gas-phase reaction SiCl3CH2CHCH2 → SiCl3CHCHCH2 + H; r²SCAN+rVV10//PBE0-D3(BJ) (remark: not checked against measurements); reaction enthalpy at 298 K: 332.3 kJ/mol